UHg2 in P6/mmm (+3.6% biaxial strain in the (0001) plane, other dimensions held) was studied in PBEsol+SOC, where its electronic DOS in a window of about ±0.2 eV centered on the Fermi energy equals 1.638 states/eV per atom, its maximum atom-resolved spin moment equals 2.784 μB and its magnitude of the largest atomic orbital magnetic moment equals 2.085 μB.
tetragonal CoNi$_{2}$Ga$_{3}$ in P4/mmm was studied in r2SCAN, where its E$_{form}$ equals -0.31 eV per atom.
orthorhombic MnFe$_{14}$Co in Cmmm (-1% [100] uniaxial strain) was studied in PBEsol, where its net magnetic moment μ equals 2.05 μ_B/atom.
Within SevenNet-0 (machine-learned potential), YTeF in P63/mmc (+1.2% uniaxial strain along [11-20]) is found to have a strain energy per atom of 0.518 meV/atom and a uniaxial stress (+ tensile, − compressive) of 0.565 GPa.
Within HSE06, antiperovskite Mn$_{4}$N in Pm-3m is found to have an E$_{form}$ of 0.02 eV per atom. Experimentally, it has a formation enthalpy of -30.3 kcal/mol, or -0.263 eV/atom (298 K).
Within rSCAN, trigonal PbMnCdF$_{6}$ in P312 (using the PbMnZnF$_{6}$ cell parameters) is found to have a conduction-band effective mass of 0.62 m_e.
monoclinic LiLu$_{2}$OsO$_{6}$ in P2$_{1}$/c (using the LiLa$_{2}$OsO$_{6}$ cell parameters) was studied in PBEsol, where its nearest-neighbor distance averaged over all atoms equals 2.058 Å and its ⟨d$_{NN}$⟩ (Lu site, 8-fold coordination) equals 2.471 Å.
rhombohedral La$_{6}$IrO$_{12}$ in R-3 (+1% equibiaxial strain in (0001)) was studied in PBEsol, where its onset of the high-absorption region (α ≥ 10/μm) equals 1.464 eV, its R(589 nm) equals 19.73 %, its n at 589 nm equals 1.944, its extinction coefficient k at 589 nm equals 1.010, its n at 193 nm equals 2.437 and its extinction coefficient k at 193 nm equals 0.990.
trigonal Na$_{2}$ThAs$_{2}$ in P-3m1 was studied in PBEsol, where its conduction-band effective mass equals 0.52 m_e.
NiZrGeAs in P4/nmm was studied in TM, where its net magnetic moment μ equals 0.07 μ_B/atom.
Within r2SCAN, tetragonal CsNa$_{2}$SbSe$_{4}$ in I-42m is found to have a directionally averaged hole effective mass (harmonic mean) of 1.687 m_e.
orthorhombic Mn$_{3}$Co$_{4}$Al in Cmcm was studied in r2SCAN, where its mean atomic volume equals 11.4 Å^3/atom.
Within HSE06, cubic MgSe in I-43m is found to have a calculated bandgap of 3.70 eV. Experimentally, MgSe (zinc blende, F-43m) has a band gap of 4.05 eV (300 K).
tetragonal YZn$_{2}$Sn$_{2}$ in P4/nmm was studied in PBEsol, where its E$_{form}$ equals -0.22 eV per atom.
AlB6As7 in R3 was studied in r2SCAN, where its E$_{form}$ equals -0.08 eV per atom.
Within PBEsol, Be3CdS4 in P-43m (on the lattice of Be3ZnS4) is found to have a G$_{VRH}$ of 39.36 GPa, a Young's modulus (Voigt–Reuss–Hill average) of 105.9 GPa, an elastic modulus C$_{11}$ of 154.4 GPa, an elastic modulus C$_{12}$ of 94.41 GPa and an elastic modulus C$_{44}$ of 47.21 GPa.
Within r2SCAN+D3(BJ), orthorhombic AgC$_{4}$P$_{3}$ in Ima2 is found to have a mean atomic volume of 20.0 Å^3/atom.
Within optPBE-vdW, monoclinic InAl$_{3}$P$_{2}$SbAs in Cm (+1% equibiaxial strain in (100)) is found to have a conduction-band effective mass of 0.14 m_e.
Within EAM (force field), orthorhombic FeCo$_{3}$Ni$_{4}$ in Immm (-0.8% equibiaxial strain in (100)) is found to have a strain energy per atom of 0.744 meV/atom and an average of the two in-plane principal stresses (tension taken as positive) of -1.393 GPa.
tetragonal MnCdAl$_{2}$ in I4/mmm was studied in PBEsol+SOC, where its net magnetic moment μ equals 0.00 μ_B/atom.
Within PBEsol, triclinic CsTlIn$_{2}$ICl$_{3}$ in P1 (ordering with P1 symmetry, 45% of pairs unlike) (remark: doubtful) is found to have a directionally averaged hole effective mass (harmonic mean) of 1.149 m_e.
orthorhombic Ga$_{4}$AlAsBi$_{4}$ in Imm2 (using the Ga$_{4}$AlAsSb$_{4}$ cell parameters) was studied in r2SCAN, where its electronic DOS in a window of about ±0.2 eV centered on the Fermi energy equals 0.024 states/eV per atom.
tetragonal Nb$_{5}$Te$_{2}$ in I4/mmm (-1% equibiaxial strain in (001)) was studied in rev-vdW-DF2, where its mean atomic volume equals 20.7 Å^3/atom.
Within MACE-MPA-0 (machine-learned potential), cubic NaAg$_{3}$HfO$_{4}$ in P-43m (remark: without LO-TO splitting) is found to have a highest Γ-point phonon frequency of 589 cm^-1.